{"compound": "gaseous GeF4(OH2)⁻", "system": "doublet, in loosely held pieces, anion of: aquatetrafluorogermanium", "method": "ωB97X-D3(BJ)", "shortest germanium–fluorine distance [Å]": 1.764, "internuclear separation R(Ge–O) [Å]": 3.828}
{"compound": "gaseous GeF4(PH3)⁺", "system": "doublet, in loosely held pieces, cation of: tetrafluoro(phosphine)germanium", "method": "ωB97X-D3(BJ)", "shortest germanium–fluorine distance [Å]": 1.684, "internuclear separation R(Ge–P) [Å]": 4.268}